First-principles data

FeVNb (Imma, No. 74) by DFT-HSE06 → near-Fermi-level density of states (DOS, window half-width ≈ 0.2 eV) 0.485 states/eV per atom, shear modulus (VRH average) 78.17 GPa, VRH Young's modulus 211.4 GPa, Poisson's ratio (Hill) 0.352, longitudinal wave velocity of the polycrystalline aggregate 6.480 km/s, speed of sound (shear waves, polycrystal) 3.095 km/s
Cu3AsSe4 (P-43m, No. 215), 1 GPa by DFT-HSE06 (remark: without LO-TO splitting) → top zone-centre optical mode 253 cm^-1
Sr3TiAl2O9 (P-3m1), +0.5% biaxial strain in the (0001) plane by MACE-MPA-0 (machine-learned potential) → strain energy 0.503 meV/atom, mean in-plane stress (negative in compression) 1.383 GPa
AlNiCaSi2 (I-4m2, No. 119) by DFT-r2SCAN → average volume per atom 16.4 Å3/atom
W4S3Se5 (P3m1, No. 156), +1.2% biaxial strain parallel to (0001) by GFN1-xTB (tight binding) (remark: doubtful: it relaxed to a cell whose proportions differ from the given one's by over 8%) → strain energy 3.419 meV/atom, mean in-plane stress (negative in compression) 2.485 GPa
CaF2 (Fm-3m), +2.25% shear strain between [001] and [110] by DFT-PBEsol → strain energy 0.688 meV/atom, shear stress component 0.738 GPa
Cu2NiCo (I-4m2, No. 119) by MACE-MPA-0 (machine-learned potential) → shear modulus (VRH average) 75.14 GPa, VRH Young's modulus 195.9 GPa, elastic stiffness constant C11 221.3 GPa, elastic stiffness constant C12 134.9 GPa, elastic stiffness constant C13 139.7 GPa, elastic stiffness constant C33 225.6 GPa
GaAl3Rh6Fe2 (I4mm, No. 107) by DFT-HSE06 → heat of formation -1.02 eV per atom
Pb8ZrHf3 (Cm, No. 8) by DFT-PBEsol → near-Fermi-level density of states (DOS, window half-width ≈ 0.4 eV) 0.465 states/eV per atom, highest zone-center phonon frequency of the computed cell 154.0 cm^-1, energy of mixing ΔE_mix (reference states: ZrPb2 and HfPb2, both in space group Cmcm) 0.013 meV/atom
Ga3PSb2 (Imm2, No. 44), in the In3PSb2 lattice by DFT-r2SCAN → average nearest-neighbour interatomic distance 2.635 Å, average distance from the Ga site to its 4 nearest neighbors 2.747 Å
PdSrF6 (Fm-3m, No. 225), +2% biaxial strain parallel to (001) by DFT-PBEsol → strain energy 6.134 meV/atom, mean in-plane stress (negative in compression) 2.322 GPa
Pd2RaBa3O6 (C2, No. 5) by r2SCAN+rVV10 → theoretical energy gap 0.28 eV
Na3Ag3Sb2 (R-3m), +1% uniaxial strain along [0001] by DFT-PBEsol → average volume per atom 25.1 Å3/atom
Mg4SSe3 (Pm-3m, No. 221), uniaxial strain ε = +1.6% along [110] by BLYP → average volume per atom 21.5 Å3/atom
Zr3As4 (I-43d, No. 220) by DFT-PBEsol → Poisson's ratio (Hill) 0.267, longitudinal wave velocity of the polycrystalline aggregate 5.512 km/s, speed of sound (shear waves, polycrystal) 3.108 km/s, Debye temperature (elastic) 387.1 K
Sc2SrO4 (Ama2, No. 40) by DFT-HSE06 → theoretical energy gap 5.01 eV
B2NP (I-42d, No. 122), uniaxial strain ε = +1% along [100] by DFT-PBEsol (remark: without LO-TO splitting) → top zone-centre optical mode 920 cm^-1
Al2B3N5 (I-4m2, No. 119), 2 GPa by DFT (LDA) → average volume per atom 7.4 Å3/atom
MgZnRh2 (P4/mmm, No. 123) by DFT-PBEsol → near-Fermi-level density of states (DOS, window half-width ≈ 0.2 eV) 0.767 states/eV per atom, mean magnitude of the group velocity on the Fermi surface 4.374 10⁵ m/s, shear modulus (VRH average) 73.20 GPa, VRH Young's modulus 189.6 GPa, elastic stiffness constant C11 218.7 GPa, elastic stiffness constant C12 128.2 GPa
AlHf2B6 (P6/mmm, No. 191) by DFT-HSE06 → incompressibility 242 GPa
C15 Ru2La by optPBE-vdW (remark: without LO-TO splitting) → top zone-centre optical mode 219 cm^-1
Y4Sb3As (Pm-3m, No. 221) by DFT-r2SCAN → theoretical energy gap 0.00 eV
ScGaAl2N4 (Pmm2), +4.5% biaxial strain in the (001) plane by DFT-r2SCAN → a 3.341 Å, unit-cell parameter b 6.699 Å, c 4.253 Å, volumetric mass density 3.919 g/cm³, average nearest-neighbour interatomic distance 1.954 Å, min. Al–1NN distance 1.926 Å
HgCd3STe3 (R3m, No. 160) by Stillinger-Weber (force field) → shear modulus (VRH average) 21.26 GPa, VRH Young's modulus 55.35 GPa, elastic stiffness constant C11 76.90 GPa, elastic stiffness constant C12 32.27 GPa, elastic stiffness constant C13 29.77 GPa, elastic stiffness constant C33 81.33 GPa